## lanthanum titanium oxide LaTiO3 (space group P3m1, no. 156), in the LaScO3 lattice
DFT (PBEsol) results
mean nearest-neighbour distance: 2.159 angstrom
average of the 4 shortest interatomic distances from the Ti site: 2.078 angstrom